{"compound": "gas-phase dissociative ionization e⁻ + InCl3(NCMe) → InCl2(NCMe) + Cl⁺ + 2 e⁻", "system": "NCMe: acetonitrile", "method": "CCSD(T)//ωB97X-D3(BJ)", "remark": "not checked against measurements", "0 K thermochemical limit for the reaction [eV]": 16.90}
{"compound": "gas-phase dissociative ionization e⁻ + SnCl3(NMe2) → SnCl3 + NMe2⁺ (rearranged) + 2 e⁻", "method": "r2SCAN-D4//ωB97X-D3(BJ)", "remark": "not checked against measurements", "0 K thermochemical limit for the reaction [eV]": 8.17}
{"compound": "gas-phase dissociative ionization e⁻ + GaMe2(hmds) → GaMe(hmds)⁺ + CH3 + 2 e⁻", "system": "hmds: bis(trimethylsilyl)amido", "method": "B2GP-PLYP-D3(BJ)//ωB97X-D3(BJ)", "remark": "not checked against measurements", "0 K thermochemical limit for the reaction [eV]": 8.62}
{"compound": "gas-phase dissociative ionization e⁻ + YCl3(NMe3) → YCl2(NMe3) + Cl⁺ + 2 e⁻", "method": "PBE0-D3(BJ)//ωB97X-D3(BJ)", "remark": "not checked against measurements", "0 K thermochemical limit for the reaction [eV]": 18.64}
{"compound": "gas-phase dissociative ionization e⁻ + ScH(NMe2)2 → ScH(NMe2) + NMe2⁺ (rearranged) + 2 e⁻", "method": "B2GP-PLYP-D3(BJ)//ωB97X-D3(BJ)", "remark": "not checked against measurements", "0 K thermochemical limit for the reaction [eV]": 9.66}
{"compound": "gas-phase dissociative ionization e⁻ + MoCpCl2 → MoCl2⁺ + Cp + 2 e⁻", "method": "CCSD(T)//ωB97X-D3(BJ)", "remark": "not checked against measurements", "0 K thermochemical limit for the reaction [eV]": 12.57}
{"compound": "gas-phase dissociative ionization e⁻ + Sn(NMe2)4 → Sn(NMe2)3 + NMe2⁺ (rearranged) + 2 e⁻", "method": "PBE0-D3(BJ)//ωB97X-D3(BJ)", "remark": "not checked against measurements", "0 K thermochemical limit for the reaction [eV]": 8.05}
{"compound": "the gas-phase dissociative ionization e⁻ + Rh(NMe2)2 → Rh(NMe2) + NMe2⁺ (rearranged) + 2 e⁻", "method": "r2SCAN-D4//ωB97X-D3(BJ)", "remark": "not checked against measurements", "0 K thermochemical limit for the reaction [eV]": 8.73}
{"compound": "the gas-phase ion-pair formation e⁻ + MnCp(CO)(CNMe) → Mn(CO)(CNMe)⁺ + Cp⁻ + e⁻", "system": "CNMe: methyl isocyanide", "method": "B2GP-PLYP-D3(BJ)//ωB97X-D3(BJ)", "remark": "not checked against measurements; a ground state's spin is unsure; spin-contaminated", "0 K thermochemical limit for the reaction [eV]": 7.01}
{"compound": "the gas-phase dissociative electron attachment e⁻ + CrO2H(NMe2) → CrO2(NMe2) + H⁻", "method": "PBE0-D3(BJ)//ωB97X-D3(BJ)", "remark": "not checked against measurements; the double hybrid and the other functionals disagree", "0 K thermochemical limit for the reaction [eV]": 1.58}
{"compound": "gas-phase ion-pair formation e⁻ + Sb(tBu)Cl2 → Sb(tBu)Cl⁺ + Cl⁻ + e⁻", "method": "r2SCAN-D4//ωB97X-D3(BJ)", "remark": "not checked against measurements", "0 K thermochemical limit for the reaction [eV]": 7.54}
{"compound": "the gas-phase ion-pair formation e⁻ + Mn(NH2)(CO)3 → Mn(NH2)(CO)2⁻ + CO⁺ + e⁻", "method": "CCSD(T)//ωB97X-D3(BJ)", "remark": "not checked against measurements; some of this molecule's thresholds have a large triples correction; a ground state's spin is unsure", "0 K thermochemical limit for the reaction [eV]": 14.30}